Q: What does LDA give for the neutral Se self-interstitial (Se_i) in S4Se2W3 (space group P3m1) (36-atom cell, from the pure elements) (remark: doubtful: it includes the strain energy of another functional's geometry)?
A: The energy of formation is 2.5 eV.

Task: estimate the r2SCAN result for the neutral Si vacancy (VSi) (site 5 of 5) in Ge7Si5 (space group R3) (24-atom cell, Ge-rich).
Answer: energy of formation 3.0 eV

Task: estimate the PET-OMAD-S (machine-learned potential) result for a neutral N interstitial in AlB2-type VB2 (space group P6/mmm) (24-atom cell, B-rich).
Answer: energy of formation 4.3 eV

Q: What does PBEsol give for neutral Na on the Ti site (NaTi) (6-fold site) in NaBiTi2O6 (bismuth sodium titanate) (space group R3) (30-atom cell, from the pure elements) (remark: doubtful: it includes the strain energy of another functional's geometry)?
A: The energy of formation is 9.0 eV.

Task: estimate the PBE+rVV10L result for a neutral In vacancy in InAl2As3 (space group P3m1) (24-atom cell, from the pure elements) (remark: doubtful: it includes the strain energy of another functional's geometry).
Answer: energy of formation 2.0 eV

Task: estimate the PET-MAD-S 1.6 (machine-learned potential) result for a neutral Br-on-Cl antisite (site 5 of 6) in Ru2Cl3Br3 (space group Pm) (32-atom cell, from the pure elements) (remark: doubtful: it includes the strain energy of another functional's geometry).
Answer: energy of formation 0.3 eV

Q: What does PBE+D3(BJ) give for neutral Sb on the In site (SbIn) (site 3 of 3) in ordered In0.75Al0.25Sb (space group P3m1) (32-atom cell, from the pure elements) (remark: doubtful: it includes the strain energy of another functional's geometry)?
A: The energy of formation is 1.5 eV.

Task: estimate the PBE+D3(BJ) result for the neutral Cl vacancy (VCl) (site 1 of 2) in AlCl3 (aluminium chloride) (space group C2/m) (under -1.5% of biaxial strain in the (001) plane, 32-atom cell, Al-rich).
Answer: energy of formation 1.8 eV

Q: What does PBE+D3(BJ) give for a neutral S vacancy (site 2 of 8) in HfZrSn2S8 (space group P3m1) (36-atom cell, from the pure elements)?
A: The energy of formation is 1.8 eV.

Q: What does rev-vdW-DF2 give for neutral Se on the W site (SeW) in NbSe2Te2W (space group P3m1) (24-atom cell, from the pure elements)?
A: The energy of formation is 3.5 eV.

Q: What does SevenNet-l3i5 (machine-learned potential) give for the neutral Sb vacancy (VSb) in CuAl2-type chromium diantimonide (space group I4/mcm) (24-atom cell, Cr-rich)?
A: The energy of formation is 0.4 eV.

Task: estimate the PBEsol result for the neutral O vacancy (VO) (next to 1 Ti) in orthorhombic perovskite BTO (under -1.6% of biaxial strain in the (001) plane, 30-atom cell, from the pure elements).
Answer: energy of formation 5.3 eV

Task: estimate the PET-OMat-S (machine-learned potential) result for the neutral S vacancy (VS) (site 1 of 2) in MnPS3 (manganese phosphorus trisulfide) (space group C2/m) (30-atom cell, from the pure elements) (remark: doubtful: it includes the strain energy of another functional's geometry).
Answer: energy of formation 0.9 eV

Q: What does MACE-MPA-0 (machine-learned potential) give for the neutral Al vacancy (VAl) (site 1 of 3) in Al6Zn (space group R-3m) (28-atom cell, Al-rich)?
A: The energy of formation is 0.6 eV.

Task: estimate the WC result for the neutral vacancy (VSi) in diamond cubic silicon (space group Fd-3m) (32-atom cell, from the pure elements) (remark: doubtful: it includes the strain energy of another functional's geometry).
Answer: energy of formation 3.7 eV
In experiments on Si (Fd-3m), the vacancy formation energy is 4 eV (high-purity bulk, sealed in hydrogen atmosphere).

Q: What does MACE-MPA-0 (machine-learned potential) give for the neutral Ga vacancy (VGa) in Al6Ga (space group C2/m) (35-atom cell, Al-rich)?
A: The energy of formation is 0.5 eV.